DFT results

crystal, space group, method, result
ScIr2O6, P-31m, DFT (r2SCAN), density of states at the Fermi energy including spin-orbit interaction 0.52 per eV per atom; SOC-corrected cohesive energy 5.39 eV/atom
Au2Zn8In, "C2/m, no. 12", DFT (r2SCAN), density of states at the Fermi energy including spin-orbit interaction 0.24 per eV per atom
La2RhIrGe4, "Amm2, no. 38", DFT (r2SCAN), density of states at the Fermi energy including spin-orbit interaction 0.45 per eV per atom
WRh2Pd, "Pmmn, no. 59", DFT (r2SCAN), density of states at the Fermi energy including spin-orbit interaction 0.65 per eV per atom
In7Sn2, "P-31m, no. 162", DFT (r2SCAN), density of states at the Fermi energy including spin-orbit interaction 0.50 per eV per atom
TaCo2Rh, P4/mmm, DFT (r2SCAN), density of states at the Fermi energy including spin-orbit interaction 0.68 per eV per atom; SOC-corrected cohesive energy 5.77 eV/atom
HfNbNiSi2, "C2/m, no. 12", DFT (r2SCAN), density of states at the Fermi energy including spin-orbit interaction 0.44 per eV per atom; SOC-corrected cohesive energy 6.06 eV/atom
Ta2Pd6Pt, "C2/m, no. 12", DFT (r2SCAN), density of states at the Fermi energy including spin-orbit interaction 0.49 per eV per atom